Crystal & Case & Method & Remark & Result \\
\hline
adsorbed cyclo-C(CH$_{3}$)CH$_{2}$CH$_{2}$CHCHCH on the (110) surface of molybdenum & - & rev-vdW-DF2 & - & shortest bond from adsorbate C to surface Mo 2.14 Å; shortest bond from adsorbate H to surface Mo 1.94 Å; longest C-C bond length within the adsorbate 1.53 Å; C-H bond length within the adsorbate 1.17 Å \\
gaseous AlC6H13O3 in the saturated vapor over solid Al2(C4H7O3)2(Me)4 (C4H7O3 has SMILES COC(=O)C(C)[O-]) & hypothetical molecular crystal isostructural with its gallium counterpart, space group P21/c, 2 formula units per primitive cell & r²SCAN+rVV10//rev-vdW-DF2 & the same calculation in rev-vdW-DF2 missed its lab check on differences between like compounds; melting and decomposition are ignored & mole fraction (at the temperature where the vapor pressure is 1 Torr) 0.047 \\